formula & space group & case & theory & remark & pair binding energy (positive when binding is favorable) [eV] \\
\hline
hexagonal Ru & P6$_3$/mmc & interstitial oxygen atom paired with a substitutional sulfur atom on the ruthenium site, 96-atom host supercell, defects separated by 2.07 Å, no host atom adjacent to both, 3 ruthenium atoms next to the oxygen & PBEsol on rescaled r2SCAN geometries & not checked against measurements; the interaction reaches far, so further shells and periodic images may matter & 1.344 \\
Cu & Fm-3m & V-O pair (V on Cu's site and interstitial O), 108-site supercell, 4.09 Å apart, sharing 1 host neighbour, O beside 6 Cu & r²SCAN & not checked against measurements & 0.032 \\